Computed values

Q: What does HSE06 give for SrCdSbH (space group P3m1)?
A: The calculated band gap is 1.7 eV.

Task: estimate the r2SCAN result for Ag₄Pd₂Ca (space group I4/mmm, #139) (remark: without LO-TO splitting).
Answer: highest zone-center phonon 217 cm-1

Task: estimate the PET-OMat-S+D3(BJ) (machine-learned potential) result for SnTeSe₄ (space group C2/m, #12).
Answer: formation energy -0.2 eV/atom

Task: estimate the PET-OMat-S (machine-learned potential) result for CdZn2Te3 (space group Cc).
Answer: volume 32 Å³/atom

Task: estimate the PET-MAD-S 1.6 (machine-learned potential) result for ordered Sn₀.₀₆₂₅Ge₀.₇₅Si₀.₁₈₇₅ (space group P3m1, #156) (-1.5% biaxial strain parallel to (0001)) (remark: without LO-TO splitting).
Answer: highest zone-center phonon 399 cm-1

Q: What does PET-OMat-S (machine-learned potential) give for GaLa₂Te (space group P4/mmm, #123)?
A: The shear modulus (Hill average) is 14.12 GPa, the Young's modulus (Hill average) is 38.51 GPa, the elastic constant C11 is 65.51 GPa, the elastic constant C12 is 63.93 GPa, the elastic constant C13 is 11.95 GPa and the elastic constant C33 is 117.5 GPa.

Q: What does PBEsol give for NbTaZrSi₆ (space group P2, #3)?
A: The density of states within about 0.2 eV of the Fermi level is 0.221 states/eV per atom, the shear modulus (Hill average) is 138.5 GPa, the Young's modulus (Hill average) is 328.7 GPa, the Poisson's ratio (Hill average) is 0.186, the longitudinal speed of sound in a polycrystal is 7.375 km/s and the transverse speed of sound in a polycrystal is 4.580 km/s.

Q: What does r²SCAN+rVV10 give for Al₂Ga₂BSb₅ (space group R3m, #160)?
A: The formation energy is 0.0 eV/atom.

Q: What does r2SCAN give for RuAl3 (space group Pm-3n)?
A: The density is 5.247 g/cm³, the mean distance to the nearest neighbour is 2.505 Å, the lattice constant a is 4.866 Å and the mean distance from the Ru site to its 12 nearest neighbours is 2.720 Å.

Q: What does r²SCAN+SOC give for Hf₂B (space group R3m, #160)?
A: The volume is 16 Å³/atom.

Task: estimate the r²SCAN+D3(BJ) result for ScBrI₂ (space group P2₁/m, #11).
Answer: volume 38 Å³/atom

Q: What does PBEsol give for Nb₃TaAs₂P₂ (space group Cm, #8) (-3.6% biaxial strain in (001), no Poisson relaxation)?
A: The calculated band gap is 0.0 eV.

Task: estimate the MACE-MPA-0 (machine-learned potential) result for Ga2AlN2P (space group Imm2) (+1% biaxial strain in the (100) plane).
Answer: volume 14 Å³/atom

Q: What does r2SCAN give for TiIrPtAu (space group Pmmm)?
A: The lowest optical phonon at the zone centre (negative if imaginary) is 78.38 cm⁻¹.

Task: estimate the r²SCAN+D3(BJ) result for SiSSe (space group C2/m) (remark: without LO-TO splitting).
Answer: highest zone-center phonon 577 cm-1

Q: What does r2SCAN give for Ga3In2N4Sb (space group Imm2) (remark: without LO-TO splitting)?
A: The highest zone-center phonon is 669 cm-1.